Task: estimate the r²SCAN+rVV10 result for SnMoO4F2 in #11.
Answer: energy of formation -2.23 eV/atom

Q: What does r2SCAN meta-GGA give for CuZr2N2S2 in #10?
A: The density is 5.17 g/cm³, the cohesive energy is 5.79 eV/atom and the states at Fermi level is 0.486 per eV per atom.

Q: What does DFT (PBEsol) give for Mo3Al2C in P4132?
A: The net moment is 0.00 μB/atom.

Q: What does r²SCAN+rVV10 give for B9C2N9 in #187?
A: The density is 2.33 g/cm³, the energy above competing phases is 1 meV/atom and the cohesive energy is 7.03 eV/atom.

Q: What does r2SCAN meta-GGA give for Si6N7 in #175?
A: The bulk modulus is 163 GPa.

Task: estimate the r2SCAN meta-GGA result for the (01-12) surface of Be27PoS26 in P3m1 (remark: may be polar).
Answer: surface energy 0.85 J/m2

Task: estimate the r²SCAN+rVV10 result for the (10-10) surface of trigonal Te in P3121.
Answer: surface energy 0.23 J/m2

Task: estimate the r2SCAN meta-GGA result for Ba3MgSi2O8 in #164.
Answer: volume 14.2 Å³/atom

Q: What does r2SCAN meta-GGA give for Ti6C5 in C2/m?
A: The net moment is 0.00 μB/atom.

Task: estimate the r2SCAN meta-GGA result for the (001) surface of IrCu2Zn in #129.
Answer: surface energy 1.60 J/m2

Q: What does r2SCAN meta-GGA give for Hf6Pd16Ga7 in #225?
A: The density is 11.69 g/cm³, the energy above competing phases is 34 meV/atom, the cohesive energy is 5.01 eV/atom and the states at Fermi level is 0.52 per eV per atom.

Task: estimate the r2SCAN meta-GGA result for MoO3 in P63/m.
Answer: mean surface energy of the equilibrium shape 0.27 J/m², share of the equilibrium shape on its main form of face 66 %, flatness of the equilibrium shape 1, elongation of the equilibrium shape 1.88, sphericity of the equilibrium shape 0.89 and formation energy of a 5 nm particle -1.989 eV per atom